Computed values

C$_{12}$H$_{24}$MnN$_6$O$_8$ (P$\bar{1}$) by r²SCAN+rVV10 shifted to the HSE06 gap → index of refraction at 24° to the a-axis for a wavelength of 589 nm 1.52, refractive index n at 11° from [010] (λ = 589 nm) 1.68, refractive index at 589 nm at 21° to the c axis 1.78
Y3PtAl3Si2 (P-62m) by DFT-r2SCAN → silicon 3p occupation number per atom 3.0, occupied Si 3p band center relative to the Fermi level -3.17 eV
Ti$_5$RuRh$_4$ (P4/mmm) by DFT-r2SCAN → titanium 3d occupation number per atom 2.8, occupied Ti 3d band center relative to the Fermi level -2.91 eV, ruthenium 4d occupation number per atom 7.4, occupied Ru 4d band center relative to the Fermi level -3.32 eV, rhodium 4d occupation number per atom 8.3, occupied Rh 4d band center relative to the Fermi level -3.67 eV
Ba$_2$PdSn$_2$ (C2/m) by DFT-r2SCAN (remark: metallic, and in good metals electrons carry most of the heat) → bulk-to-shear modulus ratio 2.67, longitudinal sound velocity v$_L$ 2.97 km s⁻¹, transverse elastic wave velocity v$_t$ 1.49 km s⁻¹, mean sound velocity v$_m$ 1.67 km s⁻¹, Debye temperature 155 K, κ$_{min}$ 0.32 W/m-K
Sr$_2$AuSn$_6$ (Amm2), Sn-119 Moessbauer spectrometry by DFT-r2SCAN → ⟨δ⟩ relative to CaSnO$_3$ or SnO$_2$ 2.21 mm/s
AgHg$_2$InS$_4$ (I$\bar{4}$2m) by r²SCAN+rVV10 → conduction-band effective mass parallel to the ab plane 0.068 m_e, effective mass of electrons along the crystallographic c axis 0.055 m_e
AgTaTeO6 (P-31c) by DFT-r2SCAN → principal EFG component V$_{zz}$ at the Te site 1.31 ×10²¹ V/m², EFG asymmetry (Te) 0.00, principal EFG component V$_{zz}$ at the O site 9.15 ×10²¹ V/m², EFG asymmetry (O) 0.37, magnitude of the O quadrupole coupling constant 5.66 MHz, highest O NQR frequency 1.66 MHz
Cr$_3$SeI$_4$Cl$_3$ (P3m1) by r²SCAN+U+rVV10 → average QTAIM atomic volume of Cr 10.7 Å³, average QTAIM atomic volume of Se 31.5 Å³, average QTAIM atomic volume of I 39.5 Å³, average QTAIM atomic volume of Cl 30.0 Å³
Zn$_2$MnTaO$_6$ (P1) by r²SCAN+U → zinc 3d occupation number per atom 9.9, normalized first moment of the occupied Zn 3d projected density of states about the VBM -5.07 eV, manganese 3d occupation number per atom 4.9, normalized first moment of the occupied Mn 3d projected density of states about the VBM -3.64 eV, tantalum 5d occupation number per atom 2.3, normalized first moment of the occupied Ta 5d projected density of states about the VBM -4.71 eV
Y$_2$Ge$_2$Bi (P4/mbm) by DFT-r2SCAN → CIELAB lightness L* 78, colour parameter a* -5, colour coordinate b* 6, C* 8
Co$_2$RuIr$_2$ (P$\bar{3}$m1) by DFT-r2SCAN → plasma frequency 6.23 eV, v$_F$,rms 4.85 ×10⁵ m/s, figure of merit ρ$_{0λ}$ 6.68 ×10⁻¹⁶ Ω m², ω$_p$,min 3.23 eV, largest intraband plasma frequency 7.28 eV, product of bulk resistivity and mean free path (ρ$_{0λ}$) along the optimal axis 5.01 ×10⁻¹⁶ Ω m²
Rb2GdTbS4 (P-3m1) by r²SCAN+rVV10 → formation energy from the elements -2.16 eV/atom